Formula; Space group; System; Method; Electronic density of states near the Fermi level (within about 0.4 eV) [states/eV per atom]
Ca6As3O2; Fmmm; Ge_{As} center (8-fold site), sublattice concentration 1/9; DFT (PBEsol); 0.461